Computed values

LiScPb<sub>2</sub>O<sub>6</sub> (lithium scandium lead oxide) [R3, no. 146], +1.6% [11-20] uniaxial strain, lateral dimensions fixed | r2SCAN | elastic strain energy 1.959 meV per atom | uniaxial tensile stress (negative in compression) 3.088 GPa
HfSeTe [P3m1, no. 156], (0001) biaxial strain, ε<sub>∥</sub> = +3%, ε<sub>⊥</sub> = 0 | optB88-vdW | elastic strain energy 16.16 meV per atom | average of the two in-plane principal stresses (tension taken as positive) 2.990 GPa
NiAs-type MgSe, (0001) biaxial strain, ε<sub>∥</sub> = +3%, ε<sub>⊥</sub> = 0 | WC | elastic strain energy 16.89 meV per atom | average of the two in-plane principal stresses (tension taken as positive) 4.215 GPa
Rh<sub>10</sub>SnPb intermetallic [C2/m, no. 12], under uniaxial strain of +1% in the [100] direction | PET-OMat-S (machine-learned potential) | elastic strain energy 0.894 meV per atom | uniaxial tensile stress (negative in compression) 1.867 GPa
TiGeO<sub>4</sub> [I-4m2, no. 119], (001) biaxial strain, ε<sub>∥</sub> = +2.4%, ε<sub>⊥</sub> = 0 | rev-vdW-DF2 | elastic strain energy 15.86 meV per atom | average of the two in-plane principal stresses (tension taken as positive) 8.720 GPa
zinc-blende ZnS, under uniaxial strain of +3% in the [110] direction | Stillinger-Weber (force field) | elastic strain energy 3.452 meV per atom | uniaxial tensile stress (negative in compression) 1.992 GPa
HfSn<sub>4</sub>S<sub>6</sub>Se<sub>4</sub> [P3m1, no. 156], biaxially strained by +0.75% in the (0001) plane | r²SCAN+D3(BJ)-ATM | elastic strain energy 1.272 meV per atom | average of the two in-plane principal stresses (tension taken as positive) 1.104 GPa
AgTlSe<sub>2</sub> (silver thallium selenide) [R-3m, no. 166], biaxially strained by +2.4% in the (11-20) plane | mBEEF (remark: doubtful) | elastic strain energy 4.387 meV per atom
CaBi<sub>2</sub>O<sub>6</sub> (calcium bismuth oxide) [P-31m, no. 162], biaxially strained by -0.5% in the (0001) plane | r2SCAN | elastic strain energy 0.557 meV per atom | average of the two in-plane principal stresses (tension taken as positive) -1.215 GPa
HfSSe [P3m1], -2.4% biaxial strain in the (0001) plane, other dimensions held | r²SCAN+D3(BJ) | elastic strain energy 14.90 meV per atom | average of the two in-plane principal stresses (tension taken as positive) -4.394 GPa
Si<sub>3</sub>Ge<sub>2</sub>Sn [P3m1, no. 156], under uniaxial strain of -2.4% in the [0001] direction | r2SCAN | elastic strain energy 6.816 meV per atom | uniaxial tensile stress (negative in compression) -3.878 GPa
Sn<sub>3</sub>Ge<sub>8</sub>Si [P3m1, no. 156], shear strain of +4.5% between the [11-20] and [0001] directions | PET-MAD-S 1.6 (machine-learned potential) | elastic strain energy 4.507 meV per atom | shearing stress (τ) 1.276 GPa